neutral Os atom interacting with a neutral Tl atom in vacuum, lowest state identified, spin-unrestricted SCF by scalar-relativistic r²SCAN => ⟨S²⟩ value at R = 1 Å 0.76, ⟨S²⟩ value at R = 1.1 Å 0.75, ⟨S²⟩ value at R = 1.2 Å 0.76, ⟨S²⟩ value at R = 1.3 Å 0.93, ⟨S²⟩ value at R = 1.4 Å 0.81, ⟨S²⟩ value at R = 1.5 Å 0.77